We ran DFT-PBEsol on FeSn4 (space group P4/mcc) (+1% biaxial strain in the (001) plane) and found that its unit-cell edge length a is 6.174 Å, its c-axis lattice parameter is 5.831 Å, its ρ is 7.930 g/cm^3, its mean distance to the closest neighbouring atom is 2.673 Å, its distance from tin to the closest atom in its first coordination shell is 2.673 Å and its maximum distance from Sn to its first-shell neighbors is 2.673 Å.

We ran MACE-MPA-0 (machine-learned potential) on Na6CdSn2 (space group C2/m) and found that its lowest optical phonon frequency at Γ (imaginary shown as negative) is 37.57 1/cm.

We ran DFT-r2SCAN on CsBe$_{4}$As$_{3}$ (space group #123) (+3% strain along [001], no Poisson relaxation) and found that its conduction-band effective mass is 0.38 m_0.

When K$_{2}$O (dipotassium oxide) (space group #166) is calculated with SCAN (remark: doubtful), the hole effective mass (harmonic mean over directions) is 6.638 m_0.

We ran r2SCAN+rVV10 on PtNi$_{3}$S$_{6}$ (space group #155) and found that its formation energy per atom is -0.4 eV per atom.

We ran DFT-r2SCAN on C$_{4}$H$_{5}$N$_{2}$O$_{3}$P (space group #14) and found that its conduction-band effective mass is 2.90 m_0.

We ran HISS on paramelaconite (Cu$_{4}$O$_{3}$) (-0.8% (110) biaxial strain) and found that its net spin moment is 0.3 μB/atom.

When C$_{3}$S$_{8}$ (space group #2) (2 GPa) is calculated with MACE-MPA-0+D3(BJ) (machine-learned potential), the lowest optical phonon frequency at Γ (imaginary shown as negative) is 43.05 1/cm.